Computed values

GaN(000-1) with adsorbed H, neutral Sn atom on Ga's site, H adatoms at 0.75 per surface atom, 1.05 nm² cell; HSE06-D3(BJ)//r2SCAN+rVV10 (remark: r2SCAN+rVV10 missed its lab check; its electronic state is in doubt; the polar slab has an unscreened field); segregation energy from the sixth atomic layer to the second atomic layer, negative if favourable 0.00 eV; energy change on moving the atom from the sixth to the fourth layer -0.14 eV
AlN(0001) covered with H, neutral Sb atom on N's site, 3/4-monolayer H on the top-layer atoms, 1.00 nm² in-plane cell; r2SCAN+rVV10 (remark: this method missed its lab check; includes a rearrangement of the surface; other bonds change too); segregation energy from the sixth atomic layer to the second atomic layer (negative if favourable) -6.48 eV